Calculated properties

crystal; system; functional; remark; infrared intensity (per cell, summed over both in-plane directions) [km/mol]
bare buckled-dimer Si(100)-p(2×2) surface; "band of the symmetric C-H stretch of CH3 bonded to N (the lower in wavenumber of 2 such; 3 modes per cell) at the reacting site after the step Hf(NEtMe)4 → Hf(NEtMe)3* + NEtMe*, 1.2 nm² per periodic cell"; GGA-PBEsol; "not checked against measurements; the product may have lower forms; rough, from few k-points"; 140